Calculated properties

With DFT (r2SCAN), we obtain for Ra$_5$SbSe$_4$ in C2/m a V/N of 41.8 Å³ per atom.
With r2SCAN+rVV10, we obtain for the cesium thorium chloride Cs$_3$Th$_2$Cl$_9$ in P6$_3$/mmc a V/N of 33.3 Å³ per atom.
With DFT (r2SCAN), we obtain for YMgZn in P-62m a V/N of 22.6 Å³ per atom.
Calculations on the lanthanum nickel germanide LaNiGe$_2$ in Cmcm with DFT (r2SCAN) yield a V/N of 19.3 Å³ per atom.
With DFT (PBE), we obtain for the cesium lithium gadolinium iodide Cs$_2$LiGdI$_6$ in P6$_3$mc a V/N of 51.3 Å³ per atom.
Calculations on GeSi$_2$O$_6$ in C2/c with DFT (r2SCAN) yield a V/N of 12.8 Å³ per atom.
With r2SCAN+rVV10, we obtain for lithium tetrathiophosphate in P-43m a V/N of 26.0 Å³ per atom.
Calculations on the potassium vanadium oxide KV$_3$O$_5$ in P-1 with r2SCAN+U yield a V/N of 12.0 Å³ per atom.
Calculations on Sr2NbMoO6 in P21/c with DFT (r2SCAN) yield a V/N of 12.9 Å³ per atom.
Calculations on marcasite-type iron diphosphide in Pnnm with DFT (r2SCAN) yield a V/N of 12.6 Å³ per atom.
Calculations on the manganese nickel antimonide MnNi$_8$Sb in P4/m with DFT (PBE) yield a V/N of 11.9 Å³ per atom.
With DFT (r2SCAN), we obtain for the Nb-Co-Ga compound Nb$_2$Co$_3$Ga in P6$_3$/mmc a V/N of 13.7 Å³ per atom.
With r2SCAN+rVV10, we obtain for orthorhombic ordered Rb₀.₂₅Li₀.₇₅Br in Pmn2₁, orthorhombic a V/N of 29.0 Å³ per atom.
Calculations on RhO(OH) in Pmn21 with optB86b-vdW yield a V/N of 8.3 Å³ per atom.
Calculations on BaAu2O2 in I41/amd with r2SCAN+rVV10 yield a V/N of 18.7 Å³ per atom.
With DFT (r2SCAN), we obtain for SrCoIn5 in P4/mmm a V/N of 23.7 Å³ per atom.